* BeZnCd2Se4 (P-42m): LDA (remark: doubtful: it includes the strain energy of another functional's geometry) E_mix (ref. BeZn3Se4 and BeCd3Se4, both P-43m) 11.26 meV/atom